{"formula": "NaAcOCl2", "sg": "P4/nmm", "xc": "DFT-r2SCAN", "energy above hull [meV/atom]": 36, "cohesive energy [eV/atom]": 4.92, "density [g/cm³]": 4.91, "formation energy with spin-orbit coupling [eV/atom]": -2.911}